Formula  Case  Theory  Remark  Result
O2 as a molecular interstitial in an amorphous oxide with cation composition In:Zn = 1:5  averaged over sites lining the voids  HSE06 (relaxed in HSE06)  a learned potential made the glass; not checked against measurements, and a related check on crystals missed; the sites that gave a value needn't be typical  effective correlation energy U_eff 0.65 eV
interstitial H near the a-HfO2/a-InGaZn4O7 interface  z = 5.8 Å into a-HfO2 (z = 0 at interface 2), nearest bonded atoms 1 O at q = +1 and 2 Hf at q = -1  HSE  one site in one model; its depth differs with its charge; this method missed its lab check  effective electron correlation energy, U_eff, of the defect in charge state 0 -3.94 eV
self-trapped holes (a peroxide at charge +2) in amorphous In-Ga-Zn oxide (In:Ga:Zn = 2:3:1)  on atoms within a few Å of an O site at the top of the valence band, originally bonded to Zn at 1.92 Å, Zn at 1.94 Å, In at 2.02 Å  HSE06 (relaxed in HSE06)  a learned potential made the glass; not checked against measurements, and a related check on crystals missed; one site in one model  effective correlation energy U_eff -0.34 eV
H_i near the SiO2/4H-SiC interface on the polar c-plane faces  1.0 Å into the 4H-SiC from interface 1, the Si face, (0001), of 4H-SiC against SiO2, bonded to 1 C + 1 Si at charge +1, bonded to 3 Si at charge -1  r²SCAN  one site in one model; its depth differs with its charge; the same calculation in HSE06 missed its lab check  effective electron correlation energy, U_eff, of the defect in charge state 0 -1.10 eV
N_O in amorphous In-Ga-Zn-O (In:Ga:Zn = 2:1:3)  O site originally coordinated by Ga (1.89 Å) and two In (2.09 and 2.19 Å)  r²SCAN  a learned potential made the glass; not checked against measurements, and a related check on crystals missed; a single hole may be bound too weakly; one site in one model; may include the glass's own relaxation  effective correlation energy U_eff 0.18 eV
interstitial H near the interface of Si3N4 on the polar faces of GaN  0.0 Å into the amorphous Si3N4 from interface 2, the N face, (000-1), of GaN against Si3N4, bonded to 1 N at charge +1, bonded to 1 N at charge -1  TASK  one site in one model; the defect moves or rebonds away from this site; the H stays a proton, with its electrons on the stack's own atoms; the same calculation in HSE06 missed its lab check  effective electron correlation energy, U_eff, of the defect in charge state 0 -2.56 eV
interstitial oxygen in amorphous indium gallium oxide (In:Ga = 2:1)  site whose relaxed q = 0 state is a peroxy group, bonds in Å: first O to Ga 1.86 and In 2.17, second O to In 2.22 and 2.52  r²SCAN  a learned potential made the glass; not checked against measurements, and a related check on crystals missed; a single hole may be bound too weakly; one site in one model; includes a lasting rearrangement of the glass; a lower form of another sort isn't counted; the holes would rather be in the valence band  effective correlation energy U_eff -1.13 eV
interstitial O in a non-crystalline In-Ga-Zn mixed oxide (In:Ga:Zn = 3:1:1 by moles of metal)  O_a–O_b peroxo species when q = 0, r(O_a–Ga) = 2.08 Å, r(O_a–In) = 2.11 Å, r(O_b–In) = 2.18, 2.24, 2.43 Å  DD-PBE0  a learned potential made the glass; not checked against measurements, and a related check on crystals missed; a single hole may be bound too weakly; one site in one model; a lower form of another sort isn't counted  effective correlation energy U_eff -0.49 eV
nitrogen-on-oxygen substitutional defect in InGaZnO4 (amorphous, 3 K/ps cooling)  in place of an O atom that had two Ga neighbors at 1.84 and 1.86 Å and one In neighbor at 2.20 Å  HSE06 (relaxed in HSE06)  a learned potential made the glass; not checked against measurements, and a related check on crystals missed; one site in one model; includes a lasting rearrangement of the glass  effective correlation energy U_eff -0.03 eV
an interstitial O2 molecule in amorphous In-Ga-Zn oxide (In:Ga:Zn = 2:1:2)  at a site beside a void where it rests at charge 0 as a triplet O2 molecule, with O bonded to Zn at 2.36 Å, and O bonded to no metal  HISS  a learned potential made the glass; not checked against measurements, and a related check on crystals missed; one site in one model  effective correlation energy U_eff 0.12 eV
self-trapped holes (a peroxide at charge +2) in amorphous In-Zn oxide (In:Zn = 5:1)  on atoms within a few Å of an O site at the top of the valence band, originally bonded to Zn at 1.87 Å, Zn at 1.88 Å, In at 2.07 Å  HSE06 (relaxed in HSE06)  a learned potential made the glass; not checked against measurements, and a related check on crystals missed; one site in one model  effective correlation energy U_eff -0.37 eV
interstitial oxygen in amorphous gallium zinc oxide (Ga:Zn = 1:1)  site forming a peroxide in charge state 0, one O bonded to Ga (1.91 Å) and Zn (2.00 Å), the other to Ga (1.89 Å) and Zn (2.32 Å)  HISS  a learned potential made the glass; not checked against measurements, and a related check on crystals missed; a single hole may be bound too weakly; one site in one model; a lower form of another sort isn't counted  effective correlation energy U_eff -1.29 eV
interstitial O in a non-crystalline In-Ga-Zn mixed oxide (In:Ga:Zn = 4:2:3 by moles of metal)  at a site where it rests at charge 0 as a peroxide ion, with O bonded to Ga at 1.96 Å, Zn at 2.07 Å, and O bonded to Zn at 2.19 Å, In at 2.29 Å, In at 2.37 Å  HISS  a learned potential made the glass; not checked against measurements, and a related check on crystals missed; a single hole may be bound too weakly; one site in one model  effective correlation energy U_eff -1.70 eV
interstitial H near the interface of pseudomorphic Si0.75Ge0.25 on Si(001)  4.1 Å into the Si from interface 1, bonded to 2 Si at charge +1, bonded to 1 Si at charge -1  HISS  one site in one model; its depth differs with its charge; the same calculation in HSE06 missed its lab check  effective electron correlation energy, U_eff, of the defect in charge state 0 -0.25 eV
near-interface trivalent silicon (two Si back bonds, one O back bond), Al2O3/SiO2 bilayer on Si(001)  interface 4 (lower Si(001) face in contact with SiO2), 0.5 Å into the Si  HISS  one site in one model; the same calculation in HSE06 failed its lab check  effective electron correlation energy, U_eff, of the defect in charge state 0 1.12 eV
N on O's site in amorphous In-Zn oxide (In:Zn = 1:1)  at an O site originally bonded to In at 2.08 Å, In at 2.09 Å, In at 2.26 Å, In at 2.33 Å  HISS  a learned potential made the glass; not checked against measurements, and a related check on crystals missed; a single hole may be bound too weakly; one site in one model; includes a lasting rearrangement of the glass  effective correlation energy U_eff 0.33 eV
near-interface oxygen vacancy in a-ZrO2/a-Al2O3  at a depth of 0.5 Å in amorphous Al2O3 from interface 2, with 2 Al and 1 Zr nearest neighbors  HSE  one site in one model; a nearby site is lower; a lower state of another sort isn't counted; a lower structure may be missing; this method missed its lab check  effective electron correlation energy, U_eff, of the defect in charge state +1 0.17 eV
peroxo species hosting self-trapped holes (charge state +2) in amorphous In-Ga-Zn-O (cation composition 1:1:2)  within a few Å of an O site at the valence band maximum, originally coordinated to four Zn atoms at 1.93, 1.97, 1.98 and 2.04 Å  DD-PBE0  a learned potential made the glass; not checked against measurements, and a related check on crystals missed; a single hole may be bound too weakly; one site in one model  effective correlation energy U_eff -1.14 eV
interstitial hydrogen near the interface between amorphous Al2O3 and bixbyite In2O3(001)  7.3 Å into the bixbyite In2O3 from interface 1, bonded to 1 O at charge +1, bonded to 2 In at charge -1  HISS  one site in one model; its depth differs with its charge; the same calculation in HSE06 missed its lab check  effective electron correlation energy, U_eff, of the defect in charge state 0 -3.24 eV
near-interface oxygen vacancy in a-ZrO2/a-SiO2  2.7 Å from interface 1 in a-ZrO2, coordinated by 3 Zr  HISS  one site in one model; includes a wider rearrangement of the stack; not converged with the cell's size; a lower structure may be missing; the same calculation in HSE06 missed its lab check  effective electron correlation energy, U_eff, of the defect in charge state +1 0.34 eV
interstitial oxygen in amorphous indium gallium oxide (In:Ga = 1:2)  site forming a peroxide in charge state 0, one O bonded to Ga (1.95 Å) and In (2.20 Å), the other to Ga (2.02 Å) and In (2.17 Å)  HSE  a learned potential made the glass; not checked against measurements, and a related check on crystals missed; a single hole may be bound too weakly; one site in one model  effective correlation energy U_eff -0.61 eV
H interstitial near the interface of pseudomorphic Al0.25Ga0.75N with GaN(0001)  2.5 Å into the Al0.25Ga0.75N from interface 1, the Ga face, (0001), of GaN against Al0.25Ga0.75N, bonded to 1 Ga + 1 N at charge +1, bonded to 1 Al + 2 Ga at charge -1  HSE  one site in one model; its depth differs with its charge; this method missed its lab check  effective electron correlation energy, U_eff, of the defect in charge state 0 -1.66 eV
N_O defect in a-In-Ga-O (In/Ga = 1/1)  in place of an O atom that had two Ga neighbors at 1.88 and 1.90 Å and one In neighbor at 2.18 Å  r²SCAN  a learned potential made the glass; not checked against measurements, and a related check on crystals missed; a single hole may be bound too weakly; one site in one model; may include the glass's own relaxation  effective correlation energy U_eff -0.53 eV
interstitial O in a non-crystalline In-Ga-Zn mixed oxide (In:Ga:Zn = 4:1:1 by moles of metal)  at a site where it rests at charge 0 as a peroxide ion, with O bonded to Zn at 2.08 Å, In at 2.16 Å, and O bonded to In at 2.18 Å, In at 2.31 Å, Zn at 2.36 Å  HSE  a learned potential made the glass; not checked against measurements, and a related check on crystals missed; a single hole may be bound too weakly; one site in one model  effective correlation energy U_eff -0.85 eV